First-principles data

| compound | space group | method | formation energy [eV atom⁻¹] |
|---|---|---|---|
| KTaF6 | R-3 | r²SCAN+rVV10 | -3.49 |
| CsCuC2 | P4/mmm | DFT (LDA) | 0.44 |